Simulation summary

ordered Pb4MgTe2.5S0.5Se2 (Amm2) was studied in DFT (PBEsol) (remark: doubtful: the cell and its end members may not have kept one structure), where its energy of mixing ΔE_mix (reference states: Pb4MgS3Se2 and Pb4MgTe3Se2, both in space group I4mm) equals 18.83 meV/atom.